First-principles data

| formula | space group | system | theory | remark | result |
|---|---|---|---|---|---|
| F12 Pb2 Sr3 Tl2 | C2/m | - | r2SCAN | - | formation energy per atom -3.2 eV per atom |
| palmierite-type Ba₃Nb₂O₈ | R3̄m | - | HSE06 | - | theoretical lowest direct bandgap 6.22 eV |
| ZnS–ZnSe alloy (15% ZnSe) doped with Na to 10^16.4 cm⁻³, grown at 1000 °C, anion share 1 and a hydrogen partial pressure of 10^−1 bar, with a post-growth anneal at 500 °C | - | - | Our DFT code (r2SCAN) | hydrogen from H2 or its compound with the anion, whichever gives it the lower chemical potential; in holes, at the solubility limit | log10 doping limit (cm⁻³) 17.77 |
| Ag1 Ba1 Ir1 Sr1 | Pmmn | (001) face | PBE | - | surface energy γ 0.1 J m⁻² |
| Al2 P1 S2 Tl1 | P4̄m2 | (001) face | HSE06, with the vacuum from r2SCAN+rVV10 | - | IP_HSE06 4.46 eV; EA (HSE06, most stable surface) 2.18 eV |
| 700 °C-grown Si_(1−x)Ge_x:In (x = 5%, In concentration 10^16.1 cm⁻³) | - | - | HSE with exchange set by host (25% Si, 33% Ge) | an upper limit | log₁₀ of the concentration of compensating charges in cm⁻³ 12 |
| Si with 5% Ge, doped with 10^20.3 cm⁻³ B, grown at 650 °C with 10^−1 bar of hydrogen, annealed at 300 °C | - | - | VASP (PBEsol) | - | log₁₀ of the free-hole density n_h in cm⁻³ 20.30; chemical potential excess over saturation 0.388 eV |
| SiC: 4H-SiC with 3 Si added and 2 C removed, structure 4a4952 | - | - | Our DFT code (PBEsol) | - | energy relative to the starting structure 0.04 eV |